1. orthorhombic AlIn$_2$N$_2$As (space group Imm2, orthorhombic), neutral N antisite on the As site, 30 atoms per supercell: DFT (r2SCAN) density of electronic states g(E) within roughly 0.4 eV on either side of the Fermi level 0.055 states/eV per atom
2. Ca2SnO4 (space group Pbam), P substituting for O (4-fold site), 1 in 16: hybrid DFT (HSE06) substitution energy E$_{sub}$ 6.12 eV
3. Ir2NiCu2Al5 (space group Amm2), (010) surface, 4.2 Å film: MACE-MPA-0 (machine-learned potential) surface energy 1.47 J m-2
4. rhombohedral MoW$_3$Nb$_3$Ta (space group R3m, rhombohedral), neutral vacant Nb site (next to 3 Mo, 6 Nb, 1 Ta and 4 W), 32 atoms per supercell: PBEsol+DMFT maximum dynamically screened moment of a d shell in the paramagnetic state 0.139 Bohr magnetons, largest unscreened (instantaneous) d-shell local moment 1.753 Bohr magnetons
5. rhombohedral potassium hydrosulfide(11-20) surface (space group R3m, rhombohedral), 9.8 Å thick layer: DFT (r2SCAN) computed minimum direct energy gap 3.726 eV
6. Cs2PoAt6 (space group Fm-3m), Al substituting for Po, 1 in 4: DFT (LDA) (remark: doubtful) cell spin magnetic moment 0.438 Bohr magnetons, max. atomic spin moment m$_s$ 0.051 Bohr magnetons
7. Nb$_6$MnRh (space group No. 200), $\mathrm{V_{Rh}}^{×}$ center, supercell size: 32 atoms: HISS density of electronic states g(E) within roughly 0.4 eV on either side of the Fermi level 0.656 states/eV per atom
8. monoclinic W$_5$Ta(110) surface (space group C2/m, monoclinic), 9.0 Å thick layer: PET-OMat-S (machine-learned potential) surface energy 3.54 J m-2
9. monoclinic ZnSnCdO$_3$(010) surface (space group P2$_1$/m, monoclinic), 4.4 Å thick layer: HISS (remark: doubtful: it includes the strain energy of another functional's geometry) surface energy 0.53 J m-2
10. tetragonal Cu$_2$CoZr (space group I4/mmm, tetragonal): DFT (PBEsol) density of electronic states g(E) within roughly 0.2 eV on either side of the Fermi level 0.348 states/eV per atom, mean carrier speed at the Fermi energy 4.534 10⁵ m/s, modulus of rigidity (Hill average) 51.19 GPa, modulus of elasticity (Hill average) 139.4 GPa, elastic stiffness c11 213.4 GPa, elastic stiffness c12 171.0 GPa
11. hexagonal ZrHfCS (space group P-6m2, hexagonal), F on the C site, sublattice concentration 1/8: vdW-DF-cx (remark: doubtful: it includes the strain energy of another functional's geometry) substitution energy E$_{sub}$ 0.35 eV
12. tetragonal Zn$_2$Pd$_3$Nb (space group P4/mmm, tetragonal), Ta on the Nb site, sublattice concentration 1/4: N12 density of electronic states g(E) within roughly 0.4 eV on either side of the Fermi level 0.422 states/eV per atom
13. In2HgTe2 (space group P-1), Cd substituting for In (next to 2 Hg and 4 Te), 1 in 12: DFT (PBEsol) substitution energy E$_{sub}$ 0.05 eV
14. monoclinic Sn$_3$HfS$_5$Se$_3$ (space group Pm, monoclinic), Pb on the Sn site (site 2 of 3), sublattice concentration 1/9: rVV10 computed gap between the highest occupied and lowest unoccupied levels 0.153 eV
15. tetragonal InPtRhHf(100) surface (space group I-4m2, tetragonal), 6.3 Å thick layer: r2SCAN+SOC (remark: doubtful: it includes the strain energy of another functional's geometry) surface energy 1.81 J m-2
16. ZrHfS$_2$Te$_2$, neutral vacant Zr site in a sheet, 36 atoms per supercell: HISS (remark: doubtful) electron affinity χ 5.69 eV